r2SCAN meta-GGA gives CdHgS2 (No. 8) (-0.5% uniaxial strain parallel to [100]) a longest center-to-vertex distance in the Cd coordination polyhedron of 2.553 Å and an average lateral strain of 0.188 %.
DFT (PBE) gives MgCd3Se4 (No. 38) (+1.5% uniaxial strain parallel to [100]) a longest center-to-vertex distance in the Cd coordination polyhedron of 2.692 Å and an average lateral strain of -0.523 %.
DFT (PBEsol) gives Cd2SSe (No. 6) (-1% uniaxial strain parallel to [100]) a longest center-to-vertex distance in the Cd coordination polyhedron of 2.640 Å and an average lateral strain of 0.361 %.
DFT (PBEsol) predicts that Cd4SSeTe2 (No. 6) (under biaxial strain of -2.4% in the (001) plane) has a longest center-to-vertex distance in the Cd coordination polyhedron of 2.790 Å and an out-of-plane strain normal to (001) of 2.686 %.